Simulation summary

| Formula | Symmetry | System | Method | Remark | Result |
|---|---|---|---|---|---|
| Y0.75La0.25B4 | P4/mbm | random alloy | r2SCAN meta-GGA | - | mixing energy 6.8 meV/atom; interaction parameter Ω 0.181 eV per shared site; theoretical density 4.61 g/cm^3; excess volume relative to Vegard's law 0.2 % |
| monoclinic zirconium dioxide | P2_1/c | La-on-Zr substitution paired with a Ga-on-Zr substitution | r2SCAN meta-GGA | the host may rearrange around Ga_Zr–La_Zr(+1); a lower state of Ga_Zr–La_Zr(+1) may be missing; the host may rearrange around Ga_Zr–La_Zr(0) | (0/+) thermodynamic transition level above the valence band edge -0.24 eV |
| orthorhombic Y4RhPt3 | Pmm2 | (0 0 1) slab, outermost layer Y, subsurface Pt | r2SCAN meta-GGA | - | work function φ 2.97 eV |
| hexagonal gallium iodate | P6_3 | Zn-on-Ga substitution | r2SCAN with HSE06 band edges | further charges may be stable | (2+/3+) thermodynamic transition level above the valence band edge 0.47 eV; (2+/3+) thermodynamic transition level below the conduction band edge 4.44 eV; (−/0) thermodynamic transition level above the valence band edge 1.27 eV; (−/0) thermodynamic transition level below the conduction band edge 3.64 eV |
| powellite (calcium molybdate) | - | F-on-O substitution | HSE06 hybrid DFT | further charges may be stable | (0/+) thermodynamic transition level above the valence band edge 3.46 eV; (0/+) thermodynamic transition level below the conduction band edge 1.60 eV |
| rhombohedral Co3InSnS2 | R-3m | interstitial H atom | r2SCAN with HSE06 band edges | - | no-phonon line energy for hole trapping by the defect in charge state 0 0.41 eV; relaxation energy E_rel (hole capture, initial charge 0) 0.07 eV; photoluminescence peak energy for radiative recombination of a valence-band hole with the defect in charge state 0 0.34 eV; PL FWHM (300 K, hole capture, initial charge 0) 0.15 eV |
| monoclinic PbGe(PO4)2 | C2/c | (2 0 -1) slab, outermost layer a half layer of PbO2, subsurface 2 O, from the bulk band edges | HSE06 hybrid DFT | - | electron affinity χ 2.80 eV |
| tetragonal La2MoO6 | I4_1/acd | Zr-on-La substitution, at the chemical potential limit most favorable to the defect | r2SCAN with HSE06 band edges | further charges may be stable | formation energy at the VBM for charge state +1 -1.92 eV; formation energy at the VBM for charge state 0 1.04 eV |
| BeZnSn2As4 | I-42m | (101) surface, ending in half a plane of Sn over As, from the bulk band edges | r2SCAN meta-GGA | - | electron affinity χ 4.47 eV |
| CuAu-type In0.5Ga0.5As | - | Sn-on-In substitution paired with a Si-on-Ga substitution, ordered alloy structure | HSE06 hybrid DFT | - | pair binding energy (isolated defects minus complex) for (Si(Ga)-Sn(In))^•• from Si(Ga)^• + Sn(In)^• -0.27 eV |
| ferroelectric lithium tantalate | R3c | native O interstitial | HSE06 hybrid DFT | - | (0/+) thermodynamic transition level above the valence band edge 1.58 eV; (0/+) thermodynamic transition level below the conduction band edge 3.82 eV; (2−/0) thermodynamic transition level above the valence band edge 2.90 eV; (2−/0) thermodynamic transition level below the conduction band edge 2.51 eV |
| monoclinic Gd(SO4)(OH) | P2_1/c | (0 0 1) slab, outermost layer O, subsurface H, 2 O and S, from the bulk band edges | HSE06 hybrid DFT | - | electron affinity χ 1.71 eV |
| monoclinic gallium(III) telluride | Cc | I-on-Te substitution, 4a site (0.13, 0.42, 0.36), most favorable growth conditions for the defect | r2SCAN+rVV10 with HSE06 band edges | - | formation energy at the VBM for charge state +1 0.54 eV; formation energy at the VBM for charge state 0 1.62 eV; formation energy at the VBM for charge state -1 2.73 eV |
| orthorhombic aluminum oxide | Pbcn | (1 0 0) slab, outermost layer O, subsurface Al, from the bulk band edges | HSE06 hybrid DFT | - | ionization potential (IP) 7.79 eV |
| thenardite-type cadmium orthosilicate | - | (0 0 1) slab, outermost layer 2 O, subsurface Cd2Si | r2SCAN meta-GGA | - | γ_surf 0.96 J m-2 |
| pyrite-type SiN2 | - | P-on-N substitution, chemical potential limit: equilibrium with host decomposition phases | r2SCAN with HSE06 band edges | further charges may be stable | formation energy at the VBM for charge state +2 4.64 eV; formation energy at the VBM for charge state +1 5.03 eV; formation energy at the VBM for charge state 0 5.90 eV |